Computed values

Within r2SCAN+D3(BJ), the neutral Te self-interstitial (Teᵢ) in Mo₃S₆Te₂Ti (P1) (24 atoms per supercell) (remark: doubtful: the cells may differ in a second way, such as a distortion that only some of them made, so their differences needn't come from the stated change) is found to have a max. displacement of host atoms of 1.133 angstrom.